## bare a-InGaZnO4 surface, surface In atom (bonded to 4 O, and to F of the adsorbate; 1.0 Å below the adsorbate-free surface's top heavy atom) beside intact adsorbed XeF2, adsorbed at an areal density of 0.86/nm²
r2SCAN ΔSCF on r2SCAN+rVV10 geometries results
remark: its lab check passed, but had no case like this; one small patch, and a learned potential made the glass; at best metastable, as a reacted form is lower
ΔBE(In 3d5/2) vs. the substrate peak: -0.26 eV
In 3d5/2 XPS shift due to initial-state effects, measured from the substrate's own peak: -0.41 eV
In 3d5/2 XPS shift due to final-state effects, measured from the substrate's own peak: 0.15 eV

## clean NiAl(110) surface, In atom (in C2H6In; bonded to 2 C, and to 2 Ni and 2 Al of the surface) of reacted InMe3 (split into C2H6In (on Al and Ni) and CH3 (on Al and Ni)), adsorbed at an areal density of 1.08/nm²
RPBE ΔSCF on r2SCAN+rVV10 geometries results
remark: not checked against measurements; other products may be lower
core-level In 3d5/2 binding-energy shift (relative to In bonded to 3 C in gaseous InMe3, after adding the adsorbate-free surface's work function): -2.10 eV

## surface-hydroxylated bixbyite-structured In2O3(111) bearing 3.4 bridge-bonded OH per nm², surface In atom (bonded to 5 O; 1.5 Å below the adsorbate-free surface's top heavy atom) beside the adsorbed product of the step O-H* + Hf(NEtMe)4 → O-Hf(NEtMe)3* + HNEtMe, adsorbed at an areal density of 0.56/nm²
r2SCAN ΔSCF on r2SCAN+rVV10 geometries results
remark: its lab check passed, but had no case like this; the product may have lower forms; less sure, as electrons probably drifted into a level that the hole pulls down
ΔBE(In 3d5/2) vs. the substrate peak: 0.39 eV
In 3d5/2 XPS shift due to final-state effects, measured from the substrate's own peak: 0.01 eV

## gaseous (bis(trimethylsilyl)amido)diethylindium (InEt2(hmds)), In atom (bonded to N and 2 C), one molecule in free space
RPBE ΔSCF on r2SCAN+rVV10 geometries results
remark: its lab check passed, but lacked some of these elements
BE(In 3d5/2) − BE(In 3d5/2, In bonded to 3 C in gaseous InMe3): -0.26 eV